GGA-PBE gives NbV3O8 (space group No. 10) a V–neighbour distance averaged over the 6 closest atoms of 1.973 Å.

GGA-PBE gives VP2O7 (space group P21) a V–neighbour distance averaged over the 6 closest atoms of 1.933 Å.